Computed values

crystal	symmetry	case	method	result
VNb2Ta3C6	P3m1	-	r²SCAN	lattice constant a 3.133 Å; lattice constant c 15.27 Å
A15 PtNb3	Pm-3n	Sc_Pt, 1 out of 8	r²SCAN	substitution energy 2.23 eV